{"formula": "atomic F adsorbate on the Si-terminated PtSi (011) facet", "case": "axes b < a < c, the most weakly bound atom of an adsorbed layer of 10.1 F atoms/nm² (8 per cell), with the others left on the surface, most stable site", "xc": "rev-vdW-DF2", "remark": "the layer reconstructs the surface, and other reconstructions may be lower; metastable, as a structure with a displaced host atom lies lower", "height of F above the clean surface's top atoms [Å]": 1.43, "distance from F to the nearest Si [Å]": 1.61, "distance from F to the nearest other F of the layer [Å]": 2.91, "Bader charge of F [e]": -0.81}